Simulation summary

Mg2 N3 Nb1 (Cmc2<sub>1</sub>, No. 36) by r2SCAN -> calculated least direct gap 3.19 eV